r2SCAN with HSE06 band edges run on RuAsTe in #14, As monovacancy (V_As) (remark: further charges may be stable) finished: no-phonon line energy for electron trapping by the defect in charge state 0 = 0.89 eV, reorganization energy for electron capture by the q = 0 defect = 0.17 eV, average phonon energy for electron capture in charge state 0 = 24 meV, Huang–Rhys factor (lower bound) for electron capture in the 0 charge state = 7.3, classical electron capture barrier ΔE_b (initial charge 0) = 0.74 eV, photoluminescence peak energy for radiative recombination of a conduction-band electron with the defect in charge state 0 = 0.72 eV
r2SCAN with HSE06 band edges run on ErCuS2 in Pnma, Ni on Cu's site finished: 0–0 transition energy for hole capture starting from charge state -1 = 1.60 eV, relaxation energy E_rel (hole capture, initial charge -1) = 0.35 eV, avg. phonon energy (h⁺ capture at q = -1) = 20 meV, lower limit of the Huang-Rhys parameter for hole capture at q = -1 = 17.6, classical barrier for nonradiative hole capture in charge state -1 = 1.10 eV, free-to-bound emission peak (radiative hole capture, initial q = -1) = 1.25 eV